DFT results

Formula & Space group & System & Functional & Result \\
\hline
cubic Co$_3$W & Pm$\bar{3}$n, cubic & FM state & HSE06 & calculated energy band gap 0.00 eV \\
monoclinic C$_{12}$H$_{32}$N$_2$Se$_9$ & C2, monoclinic & - & HSE06+D3(BJ) & bulk modulus 8 GPa \\